crystal & symmetry & method & result \\
\hline
Mn9Zn3O16 & #115 & r2SCAN+rVV10, with HSE06's ε∞ & highest vibration at Γ, with the longitudinal shift 733 cm⁻¹ \\
Sn2Ni5Li5O12 & #5 & r2SCAN+U, with HSE06's ε∞ & highest vibration at Γ, with the longitudinal shift 664 cm⁻¹ \\
CuBa2TeO6 & #139 & r2SCAN+U, with HSE06's ε∞ & highest vibration at Γ, with the longitudinal shift 713 cm⁻¹; static birefringence 0.473 \\
Lu2EuO4 & #62 & r2SCAN, with HSE06's ε∞ & highest vibration at Γ, with the longitudinal shift 619 cm⁻¹ \\
VIn3O6 & #148 & r2SCAN+U, with PBEsol+U's ε∞ & highest vibration at Γ, with the longitudinal shift 663 cm⁻¹; largest principal refractive index 2.32 \\
VDy2O5 & #14 & r2SCAN+U, with HSE06's ε∞ & highest vibration at Γ, with the longitudinal shift 862 cm⁻¹; static birefringence 0.825 \\
Mo6ZrFe2Cs2O24 & #2 & r2SCAN+U, with HSE06's ε∞ & highest vibration at Γ, with the longitudinal shift 986 cm⁻¹; largest principal refractive index 1.84 \\
Ni3ZnB4O10 & #1 & r2SCAN+U, with HSE06's ε∞ & highest vibration at Γ, with the longitudinal shift 1557 cm⁻¹ \\
rock salt NiO & - & r2SCAN+U, with HSE06's ε∞ & highest vibration at Γ, with the longitudinal shift 593 cm⁻¹ \\
Ba2La4CuPtO10 & Cmmm & r2SCAN+U, with HSE06's ε∞ & highest vibration at Γ, with the longitudinal shift 698 cm⁻¹; static birefringence 0.596 \\
CrP2O7 & #4 & r2SCAN+U, with HSE06's ε∞ & highest vibration at Γ, with the longitudinal shift 1267 cm⁻¹ \\
Ni4BaO8 & #166 & r2SCAN+U, with HSE06's ε∞ & highest vibration at Γ, with the longitudinal shift 670 cm⁻¹ \\
MoLuO4 & #15 & r2SCAN+U, with HSE06's ε∞ & highest vibration at Γ, with the longitudinal shift 844 cm⁻¹ \\
VO & #59 & r2SCAN, with HSE06's ε∞ & highest vibration at Γ, with the longitudinal shift 645 cm⁻¹ \\
MoYO3 & #62 & r2SCAN, with HSE06's ε∞ & highest vibration at Γ, with the longitudinal shift 692 cm⁻¹; static birefringence 0.563 \\
Na6Ni3MnSb2O12 & P2 & r2SCAN+U, with HSE06's ε∞ & highest vibration at Γ, with the longitudinal shift 644 cm⁻¹ \\
VZr11O24 & #1 & r2SCAN, with HSE06's ε∞ & highest vibration at Γ, with the longitudinal shift 827 cm⁻¹ \\
CaFeO2 & P-421m & r2SCAN, with HSE06's ε∞ & highest vibration at Γ, with the longitudinal shift 709 cm⁻¹ \\
MoGaO4 & #109 & r2SCAN, with HSE06's ε∞ & highest vibration at Γ, with the longitudinal shift 837 cm⁻¹ \\
double perovskite WNiCa2O6 & - & r2SCAN+U, with HSE06's ε∞ & highest vibration at Γ, with the longitudinal shift 829 cm⁻¹; largest principal refractive index 2.10 \\
MnMg2F6 & #162 & r2SCAN+U, with HSE06's ε∞ & highest vibration at Γ, with the longitudinal shift 594 cm⁻¹; static birefringence 0.27 \\
CaNb3O6 & Immm & PBEsol+U & highest vibration at Γ, with the longitudinal shift 690 cm⁻¹; lowest polar vibration 123 cm⁻¹; total width of the hyperbolic ranges 280 cm⁻¹ \\
V2Mg2CuO8 & #14 & r2SCAN+U, with HSE06's ε∞ & highest vibration at Γ, with the longitudinal shift 982 cm⁻¹; largest principal refractive index 2.00 \\
AlCo2Ba2F11 & #145 & r2SCAN+U, with HSE06's ε∞ & highest vibration at Γ, with the longitudinal shift 710 cm⁻¹ \\